First-principles data

CuGaLaNi (No. 160)
functional: vdW-DF2
density of states within about 0.2 eV of the Fermi level: 0.711 states/eV per atom
mean Fermi velocity: 3.835 10⁵ m/s

PSc$_{2}$Se (No. 166)
functional: r²SCAN
density of states within about 0.2 eV of the Fermi level: 0.388 states/eV per atom
mean Fermi velocity: 5.609 10⁵ m/s
Drude plasma energy (mean over directions): 4.418 eV
Drude plasma energy (in the basal plane): 4.828 eV
Drude plasma energy (along c): 3.455 eV
resistivity times mean free path, ρλ (mean over directions): 15.67 10⁻¹⁶ Ω m²